Calculated properties

In2Ga2AlSb5 (#21) by DFT-r2SCAN => formation energy from the elements -0.23 eV atom⁻¹
Co2IrPd (#11) by DFT-PBEsol => formation energy from the elements 0.11 eV atom⁻¹
W2Se3I2Br2 (#1) by r2SCAN+rVV10 => formation energy from the elements -0.21 eV atom⁻¹
ZrPt2Se4Te2 (#8) by MACE-MPA-0 (machine-learned potential) (remark: doubtful: it includes the strain energy of another functional's geometry) => formation energy from the elements -0.60 eV atom⁻¹
CuAg3Al3 (#160) by PET-OMat-S (machine-learned potential) => formation energy from the elements -0.04 eV atom⁻¹
NaAlSiO4 (I-4), I-4 order with 33% unlike pairs by DFT-r2SCAN => formation energy from the elements -2.92 eV atom⁻¹ [observed: NaAlSiO4 (phase not stated): formation enthalpy -2092.8 kJ/mol (298 K)]
MgCd3Se3Te (#38) by DFT-r2SCAN => formation energy from the elements -0.86 eV atom⁻¹
HfTiPtS6 (#8) by rVV10 => formation energy from the elements -1.15 eV atom⁻¹
PtAu2Cu4 (#65) by DFT (LDA) (remark: doubtful: it includes the strain energy of another functional's geometry) => formation energy from the elements 0.02 eV atom⁻¹
Mo3Ir2Cu3 (#155) by r2SCAN+rVV10 => formation energy from the elements 0.14 eV atom⁻¹
RuCo3NiAg3 (#1), ordered P1 structure with 53% unlike-atom pairs by DFT-r2SCAN (remark: doubtful) => formation energy from the elements 0.32 eV atom⁻¹
Nb4Au3 (#191) by PET-MAD-S 1.6 (machine-learned potential) => formation energy from the elements 0.00 eV atom⁻¹
Mg4LaZn (#51) by DFT-PBEsol => formation energy from the elements -0.12 eV atom⁻¹
TlPS3 (#71) by PET-OMat-S (machine-learned potential) => formation energy from the elements -0.35 eV atom⁻¹
Mg3CdO4 (Pmmm) by r2SCAN+rVV10 (remark: doubtful: it includes the strain energy of another functional's geometry) => formation energy from the elements -2.56 eV atom⁻¹
MoVS2Se2 (#187) by rMS-RPBEl (remark: doubtful: it includes the strain energy of another functional's geometry) => formation energy from the elements -0.68 eV atom⁻¹